First-principles data

## the gas-phase dissociation C2H5Br → CH2Br + CH3, parent molecule: bromoethane
CCSD(T)//ωB97X-D3(BJ) results
remark: not checked against measurements
BDE at 0 K: 3.80 eV

## gas-phase dissociation SiH2(OMe) → SiH2 + OCH3
ωB97M-V//ωB97X-D3(BJ) results
remark: not checked against measurements
BDE at 0 K: 3.55 eV

## gas-phase dissociation GaH(OtBu) → GaH + OtBu
CCSD(T)//ωB97X-D3(BJ) results
remark: not checked against measurements
BDE at 0 K: 2.48 eV

## gas-phase dissociation FeCpH(CO)2 → FeCpH(CO) + CO
PBE0-D3(BJ)//ωB97X-D3(BJ) results
remark: not checked against measurements
BDE at 0 K: 1.71 eV

## dissociation of gaseous Rh(PF3) into Rh and PF3
B2GP-PLYP-D3(BJ)//ωB97X-D3(BJ) results
remark: not checked against measurements; a ground state's spin is unsure; an atom's spin-orbit lowering may be too small
BDE at 0 K: 2.38 eV

## Cl atom loss from gaseous ZnCl(NSi2H6) to form Zn(NSi2H6)
B2GP-PLYP-D3(BJ)//ωB97X-D3(BJ) results
remark: not checked against measurements
BDE at 0 K: 4.45 eV

## the gas-phase dissociation CH3CHF2 → CHF2CH2 + H, parent molecule: 1,1-difluoroethane
PBE0-D3(BJ)//ωB97X-D3(BJ) results
remark: not checked against measurements
BDE at 0 K: 4.30 eV

## gas-phase LaI2(OH) fragmentation yielding LaI2 and OH
CCSD(T)//ωB97X-D3(BJ) results
remark: not checked against measurements
BDE at 0 K: 5.60 eV